Simulation summary

harmonic transition-state theory on rev-vdW-DF2 run on elementary step Al(C2H5)2(Cp)* -> Al(C2H5)2* + (Cp)* on the Al/Ru-terminated RuAl(110) slab (remark: this method missed its lab check on barriers; an adsorbate's ring lies on the surface, and has nearly left its metal) finished: log10 of the forward rate constant in s⁻¹ (200 °C) = 11.4, log10 of the forward rate constant in s⁻¹ (300 °C) = 11.9, log10 of the forward rate constant in s⁻¹ (400 °C) = 12.2
LAK on r²SCAN geometries run on low-density a-InGaZnO4 (ρ = 5.24 g/cm³), Ga atom (bonded to 4 O; 3.85 Å from the defect) at interstitial H (charge +1; as a hydroxyl; nearest metals Ga at 2.4 Å, In at 2.6 Å, Zn at 2.7 Å, Ga at 2.9 Å and Zn at 3.4 Å) (remark: such values missed their lab check; a learned potential made the glass) finished: quadrupole coupling C_Q of ⁷¹Ga = 14.2 MHz
r²SCAN+rVV10 run on wurtzite ZnS alloyed with Mg at 25% of the cation sites, stress-free, one quasi-random Zn36Mg12S48 cell (remark: the same calculation in HSE06 missed its lab check) finished: calculated band gap (counting any defect levels) = 3.05 eV
DD-PBE0 on HSE06 geometries run on GaN, Os_Ga center, charge +3, spin 1, about C3v symmetry, nucleus: Ga with 4 N at 1.92 to 2.08 Å, 3.29 Å from the atom with the most spin, mean of 3 alike (remark: the isotropic part lacks core polarization) finished: isotropic ⁶⁹Ga hyperfine coupling a = 5.82 MHz, axial ⁶⁹Ga hyperfine coupling b (A∥ = a + 2b) = 3.84 MHz
HSE06-D3//r²SCAN+rVV10 run on AlMe2(OiPr) adsorbed on bare β-Si3N4(0001), coverage 0.67 per nm², reacted: split into Al (on N), 2 × CH3 (on Si) and C3H7O (on Si), 2 Al-C and 1 Al-O bonds opened (remark: not checked against measurements; counts from the monomer, though the vapour can be largely dimers; the surface is metastable, as it has a lower form; other products may be lower) finished: reactive adsorption energy from the gas (negative if exothermic) = -8.29 eV
PBEsol at r²SCAN's lattice run on GaAs, nearest-neighbor C_As–Ga_As pair, charge -1, Cs symmetry (remark: the structure may be metastable in r2SCAN; may depend on the cell's size and k-points) finished: mean distance from C to 4 Ga neighbours (for the defect's C) = 2.034 Å
r²SCAN+rVV10 run on a free-standing (110) film of 8 cation layers cut from cubic (Fm-3m) ZrO2, with 3 H2O taken up on each face per 36 Å² cell (remark: not checked against measurements; the film left that phase as it relaxed, and what it became depends on the search; some molecules are loosely bound and turn easily; sensitive to the arrangement of H) finished: mean cation Bader charge in cation layer 7 (counted from the face with the higher vacuum level) = 2.68 e, mean cation Bader charge in cation layer 8 (counted from the face with the higher vacuum level) = 2.70 e
PBE0-D3(BJ)//ωB97X-D3(BJ) run on gaseous PtCp(OH)3 finished: energy of the triplet relative to the singlet = 24.2 kJ/mol
rev-vdW-DF2 run on SiH3Cl* → SiH3* + Cl* step on Ni/Si-terminated NiSi(111) carrying 1.9 preadsorbed N,N'-dimethylacetamidinate (Me-amd) ligands per nm², 1.54 nm² cell, Me-amd: N,N'-dimethylacetamidinate (remark: this method missed its lab check on clean surfaces' barriers; the layer rearranges into a higher form than its reference, and a lower one may exist; the saddle has no imaginary mode on a rigid slab; the search may have missed a lower arrangement of the layer; a lower path, on which other bonds change too, may exist; the barrier may be too low, as DFT didn't follow the whole path; getting through the layer probably has a higher barrier) finished: reverse activation barrier from the separately adsorbed products = 1.40 eV
DFT-r2SCAN run on H segregated at the Σ3 (111)[1-10] symmetric tilt grain boundary in fcc Al, one solute atom per 0.83 nm² (remark: this method missed its lab check) finished: segregation energy from an interstitial site in bulk Al (negative if bound) (most stable site) = -0.03 eV
r²SCAN+rVV10 run on clean Ru(0001), band of the C-C stretch of CH bonded to two C and Ru (mixed with the C-C stretch of CH bonded to two C; the lower in wavenumber of 2 such; one mode per cell) at the reacting site before the step C5H5* + H* → CpH (earlier: CpH dissociates at a bond to H), 1.0 nm² cell finished: mean length of the stretching bonds = 1.460 Å, Cartesian force constant between the bond's two atoms (along the bond) = 22.5 eV/Å², share of the named motion in the band = 45 %
RPBE on r²SCAN+rVV10 geometries run on zero-bias junction of FE HfO2(001) (Pca2_1) with N-terminated NbN(111) on both sides, 8 cation planes thick, rock-salt NbN strained to fit the film, abrupt single-domain model, polarization counted from cubic fluorite (remark: the same calculation in r2SCAN+rVV10 missed its lab check; an electrode reconstructed; includes any change in the interface's bonding) finished: change in the electron barrier on polarization switching (pointing away from the electrode minus toward it) = -1.38 eV
r²SCAN+rVV10 on rev-vdW-DF2 geometries run on unpassivated (110) face of rutile-structured GeO2, ordered monolayer of the sulfonic acid C10H5F17O3S (R-SO3H → RSO3* + H*, R = 1H,1H,2H,2H-perfluorodecyl, H* on a surface anion), 2.8 molecules per nm², 1 per cell (remark: not checked against measurements; sensitive to the slab's thickness) finished: reaction energy per molecule (from the uncoated surface and the gas, negative if favourable) = -3.55 eV
HSE06 (relaxed in HSE06) + transition-state theory with r²SCAN prefactors run on V_O filled by one H in amorphous In-Sn-O, In:Sn = 9:1, mean over sites (remark: a learned potential made the glass; not checked against measurements; in r2SCAN it would probably ionise first at most sites) finished: log10 of the lowest-barrier hop's rate per second (charge +1, H moves among the metals, at 100 °C) = -5.9, log10 of the lowest-barrier hop's rate per second (charge +1, H moves among the metals, at 250 °C) = -0.5, log10 of the lowest-barrier hop's rate per second (charge +1, H moves among the metals, at 400 °C) = 2.5
a mean-field microkinetic model on optB88-vdW//rev-vdW-DF2 (worse than guessing on published processes) run on thermal ALD of CoSi2 on Si-terminated CoSi2(111) from CoCp(CO)2, then SiH2Cl2, doses: 10 Pa for 2 s then 100 Pa for 10 s, with 5 s purges (remark: this model missed its lab check; growth from the precursor alone may be false; the model has no sink for the precursor's carbon, so any that stays limits growth; some by-products' volatility is assumed; self-limited growth, with solid C favoured) finished: net Co growth per cycle (400 °C) = 0.40 atoms/nm², net Si growth per cycle (400 °C) = 0.79 atoms/nm²
HSE06 ΔSCF on r²SCAN+rVV10 geometries run on amorphous HfO2 with 6.7 F per nm², surface Hf atom (bonded to 3 O and 3 F, and to O of the adsorbate; 2.7 Å below the adsorbate-free surface's top heavy atom) beside intact adsorbed iPrOH, coverage 0.84 per nm² (remark: its lab check passed, but had no case like this; one small patch, and a learned potential made the glass; the surface is metastable, as it has a lower form; a bond of the surface opens; less sure for a transition metal in a compound) finished: core-level Hf 4f7/2 binding-energy shift (relative to the substrate's own line) = 0.68 eV